SrZnAgSn2 (I-4m2); r2SCAN+D3(BJ); calculated band gap 0.00 eV
Mg2Zn3S3Te2 (R3m); DFT (PBEsol) (remark: without LO-TO splitting); highest phonon wavenumber at q = 0 (without LO–TO splitting) 357 cm^-1
C-type lutetium disilicate; DFT (PBEsol); highest Γ-point phonon frequency of the simulation cell 1080 cm^-1
In4TeSe2S (Cm), -3% biaxial strain in the (100) plane; r2SCAN+rVV10; calculated minimum direct band gap 1.338 eV
InGaPAs (R3m), -1.5% biaxial strain in the (0001) plane; HSE06 hybrid DFT (remark: without LO-TO splitting); highest phonon wavenumber at q = 0 (without LO–TO splitting) 367 cm^-1
CaSnAs2O8 (C2/m); MACE-MPA-0 (machine-learned potential) (remark: without LO-TO splitting); highest phonon wavenumber at q = 0 (without LO–TO splitting) 900 cm^-1
Ru2Pt (Immm); DFT (PBEsol) (remark: without LO-TO splitting); highest phonon wavenumber at q = 0 (without LO–TO splitting) 213 cm^-1
CaAuCuSi2 (I-4m2), on the lattice of CaNiCuSi2; DFT (PBEsol); ρ0λ along c 11.18 10⁻¹⁶ Ω m²
CsSnTlCl6 (P312); r2SCAN meta-GGA; lowest zone-center optical phonon frequency (negative if imaginary) -34.51 cm^-1; ⟨ε∞⟩ 2.967; polarization-averaged long-wavelength refractive index 1.722
Ga3Al2AsSb4 (R3m), -2.4% uniaxial strain along [0001], other dimensions held; PET-MAD-S 1.6 (machine-learned potential) (remark: without LO-TO splitting); highest phonon wavenumber at q = 0 (without LO–TO splitting) 339 cm^-1
MgSnBr6 (R-3), -1.5% biaxial strain in the (0001) plane; HISS+SOC; calculated minimum direct band gap 2.744 eV; E(ε) − E(0) 1.566 meV per atom; mean biaxial stress (tension positive) -0.618 GPa
RbYSnBr6 (P312); DFT (PBEsol); directionally averaged hole effective mass (harmonic mean) 4.061 m_0; arithmetic mean of the Voigt and Reuss shear moduli 3.46 GPa; Young's modulus (Voigt–Reuss–Hill average) 9.36 GPa; elastic constant C11 22.80 GPa; elastic constant C12 16.08 GPa
ZrSnSSe3 (P3m1), at 0.5 GPa; DFT-LDA; calculated band gap 0.48 eV
MgZnS2 (I-42d); BEEF-vdW; cell volume per atom 21.8 Å^3/atom
Ba2SrMn2O8 (R-3m); HISS; cell volume per atom 14.9 Å^3/atom
La2NiZn (Amm2), at 4.5 GPa; PET-OMat-S (machine-learned potential) (remark: without LO-TO splitting); highest phonon wavenumber at q = 0 (without LO–TO splitting) 189 cm^-1